Simulation summary

Formula, Space group, Theory, Formation energy [eV/atom]
Rb2K2Se3S3, "Cm, #8", DFT (PBE), -0.8